| Formula | System | Theory | Remark | Substitutional-solute segregation energy to the CoSi₂ fracture surface from bulk CoSi₂ (negative for favorable segregation) [eV] |
|---|---|---|---|---|
| Sn incorporated on the Si sublattice where Si-terminated CoSi₂(111) meets β-Si₃N₄(0001) in a coincidence lattice | one impurity atom per 0.49 nm², near-coincidence match of 4:1 surface cells, in-plane rotation 0°, misfit accommodated by straining Si₃N₄ -1.2% and -1.2% | r2SCAN | not checked against measurements; an idealized interface, with no sites tried inside the Si3N4; depends on the coverage, as the cell is narrow; the fracture surfaces are metastable | -1.88 |
| Cu-for-Si substitution at the Ti(0001)/Si-terminated CoSi₂(111) CSL interface | areal solute density 1/0.86 nm⁻², commensurate 7:12 surface cells, θ = 10.9°, ε(Ti) = -2.2%, -2.2% | r2SCAN | not checked against measurements; an idealized interface, with no sites tried inside the Ti; the partner has distorted; the host has moments that may be an artifact; the interface was relaxed in a higher electronic state; the conductor would break within itself first | -0.26 |